DFT results

* Fe14AlSn (Cmmm), -2% biaxial strain in the (010) plane: HSE net magnetic moment μ 2.36 μB/atom
* tetragonal CrPt4CoP (No. 123): PBEsol+DMFT computed electronic band gap 0.00 eV
* tetragonal LaMnAl6 (No. 123): MACE-MPA-0 (machine-learned potential) c44 38.29 GPa, Voigt-Reuss-Hill Poisson ratio ν_VRH 0.280, longitudinal sound speed in the polycrystalline material 5.864 km s⁻¹, polycrystalline shear wave velocity 3.243 km s⁻¹, θD from elastic constants 400.0 K
* tetragonal LuFeNO (No. 123): r²SCAN V/N 11.8 Å³ per atom
* rhombohedral Hf3TaSe8 (No. 166): GGA-PBEsol computed electronic band gap 0.00 eV
* hexagonal CoTiAl6 (No. 187), in the CoCuAl6 lattice: SCAN electronic DOS in a window of about ±0.2 eV centered on the Fermi energy 0.366 states/eV per atom
* trigonal ordered In0.5Ga0.5P (No. 156), (0001)-plane biaxial strain: +0.75%: GGA-PBEsol direction-averaged hole mass mh (harmonic mean) 0.177 m0, E(ε) − E(0) 1.237 meV per atom, average of the two in-plane principal stresses (tension taken as positive) 1.152 GPa
* orthorhombic Mg2AgF5 (No. 63), (001)-plane biaxial strain: -1%: LDA computed minimum direct band gap 1.859 eV
* tetragonal TiIr2Ga (No. 139), -2% strain applied along the [001] axis: GGA-PBEsol electronic DOS in a window of about ±0.2 eV centered on the Fermi energy 0.248 states/eV per atom, Fermi velocity averaged over the Fermi surface 7.126 10⁵ m/s, E(ε) − E(0) 4.273 meV per atom, uniaxial stress (+ tensile, − compressive) -4.954 GPa
* hexagonal Hg3S2Te (No. 186): Stillinger-Weber (force field) isotropic shear modulus μ (Hill approximation) 17.57 GPa, Hill-averaged Young's modulus 47.69 GPa, c11 76.02 GPa, c12 44.43 GPa, c13 43.01 GPa, c33 90.27 GPa
* tetragonal Pb5S2SeTe2 (No. 107), (110)-plane biaxial strain: +2.4%: GGA-PBEsol (remark: doubtful) direction-averaged hole mass mh (harmonic mean) 0.312 m0
* orthorhombic Ga2CrTeO8 (No. 65), (001)-plane biaxial strain: -1.2%: r²SCAN (remark: doubtful: two programs disagree under PBEsol) E(ε) − E(0) 3.964 meV per atom
* monoclinic Y3Sc3C2 (No. 5): TM electronic DOS in a window of about ±0.2 eV centered on the Fermi energy 1.171 states/eV per atom
* monoclinic Y2Pd6Al (No. 12): GGA-PBEsol electronic DOS in a window of about ±0.2 eV centered on the Fermi energy 0.346 states/eV per atom
* rhombohedral LiScZr2O6 (No. 146): r²SCAN (remark: doubtful) direction-averaged hole mass mh (harmonic mean) 3.017 m0
* monoclinic NaCuIn2Se2Te2 (No. 5): r²SCAN ΔEf -0.63 eV atom⁻¹
* trigonal SnPt2SSe5 (No. 156), (0001)-plane biaxial strain: -1.2%: r2SCAN+D3(BJ) E(ε) − E(0) 3.385 meV per atom, average of the two in-plane principal stresses (tension taken as positive) -2.049 GPa
* purple plague (AuAl2) (Fm-3m), +2% uniaxial strain along [110]: GGA-PBEsol electronic DOS in a window of about ±0.2 eV centered on the Fermi energy 0.304 states/eV per atom, Fermi velocity averaged over the Fermi surface 10.74 10⁵ m/s, E(ε) − E(0) 2.137 meV per atom, uniaxial stress (+ tensile, − compressive) 2.173 GPa
* rhombohedral Al7PAs6 (No. 160), (0001)-plane biaxial strain: +2%: GGA-PBEsol electron effective mass m* 0.33 m0
* monoclinic AuAl (No. 11), +1.5% strain applied along the [001] axis: r²SCAN V/N 17.2 Å³ per atom
* tetragonal TiNbSb (No. 129): optB88-vdW electronic DOS in a window of about ±0.2 eV centered on the Fermi energy 0.594 states/eV per atom
* rhombohedral MgZnSSe (No. 160): PET-OMAD-S (machine-learned potential) ΔEf -1.00 eV atom⁻¹
* triclinic tetrathiafulvalene (C6H4S4), under 4 GPa pressure: rVV10 computed minimum direct band gap 1.270 eV
* tetragonal Co4Au (No. 87), spin-unpolarized: GGA-PBEsol unit-cell parameter a 5.663 angstrom, c-axis length 3.530 angstrom, D_calc 12.69 g/cc, nearest-neighbor distance averaged over all atoms 2.396 angstrom